{"formula": "gas-phase reaction Al(CH3CH(CH3)O)(CH3)2 + Si(OH)(OSiH3)3 → Al(CH3)2(OH) + Si(OSiH3)3(OCH(CH3)2)", "case": "second reactant: a molecular model of a lone silanol; surface modeled: silica", "xc": "PW6B95-D3(BJ)//ωB97X-D3(BJ)", "remark": "not checked against measurements", "reaction enthalpy at 298 K [kJ/mol]": -8.9}
{"formula": "MoO2Br2 + BH3 → MoH(O)(BH2O)Br2 (addition, gas phase)", "xc": "r2SCAN-D4//ωB97X-D3(BJ)", "remark": "not checked against measurements", "reaction enthalpy at 298 K [kJ/mol]": -87.1}